First-principles data

## rhombohedral C1 Ge1 Zr2 (R3m)
MACE-MPA-0 (machine-learned potential) results
incompressibility: 141 GPa

## K3AuO2 (Ibam), on the lattice of K3AgO2
r2SCAN meta-GGA results
theoretical Eg (direct): 2.463 eV

## NbV3O10 (Pm)
MACE-MPA-0+D3(BJ) (machine-learned potential) results
volume: 13.3 Å3/atom

## tetragonal Ag2 Mn1 (P4/nmm)
HSE06 hybrid DFT results
remark: not the ground state; doubtful
frequency of the lowest Γ-point optical mode (negative values denote imaginary frequencies): 58.74 cm⁻¹

## cubic Al2 Pd1 Pt1 (Fm-3m)
SevenNet-l3i5 (machine-learned potential) results
frequency of the lowest Γ-point optical mode (negative values denote imaginary frequencies): 89.99 cm⁻¹

## orthorhombic Ag2 Mg1 Se4 Si1 (Pmn2_1)
DFT (PBEsol) results
directional harmonic mean hole mass ⟨1/mh*⟩⁻¹: 0.528 mₑ
Hill shear modulus: 14.20 GPa
Hill Young's modulus EH: 39.02 GPa
Hill-averaged Poisson ratio: 0.374
polycrystalline longitudinal elastic wave velocity vl: 3.768 km s⁻¹

## orthorhombic Cd4 Mg1 Se1 Te4 (Imm2)
r2SCAN meta-GGA results
electron band mass: 0.12 mₑ

## monoclinic Ca2 Mn1 N2 (C2/m)
DFT-LDA results
remark: not the ground state
ΔHf: -1.05 eV per atom

## K2CaSnS4 (P2/m)
HSE06 hybrid DFT results
average distance from the Sn site to its 6 nearest neighbors: 2.625 Å

## ScCu4In (F-43m)
r2SCAN meta-GGA results
remark: without LO-TO splitting
highest phonon wavenumber at q = 0 (without LO–TO splitting): 305 cm⁻¹

## tetragonal S4 Sn1 Ti1 (I-4)
mBEEF results
directional harmonic mean hole mass ⟨1/mh*⟩⁻¹: 1.239 mₑ

## NaLaGeO4 (P4/nmm)
r2SCAN meta-GGA results
ΔHf: -2.53 eV per atom